Computed values

r2SCAN gives tungsten at an interstitial site in AlNTi2 (P6_3/mmc) a local magnetic moment on W of 0.0 μ_B, a trace of the relaxation volume tensor of 14.8 Å³, a closest W-Al contact of 2.38 Å and a closest W-Ti contact of 2.61 Å.